{"compound": "amorphous phase of InGaZnO4 (3 K/ps quench)", "system": "O atom (neighbours Ga at 1.83 Å (which has 3 O), Zn at 1.99 Å (4 O), In at 2.11 Å (5 O); 2.91 Å from the defect) at an O vacancy (charge +1; the missing O was bonded to 1 In, 1 Ga and 2 Zn; nearest metals Ga at 1.9 Å, Zn at 2.0 Å, Zn at 2.3 Å, In at 2.5 Å and Zn at 3.0 Å)", "method": "HSE06 on r²SCAN geometries", "remark": "a learned potential made the glass; this form is never the stable one in HSE06", "spin-up minus spin-down s-electron count in the atomic PAW sphere [electrons]": 0.007, "p spin population ρp inside the atom's PAW sphere [electrons]": 0.067}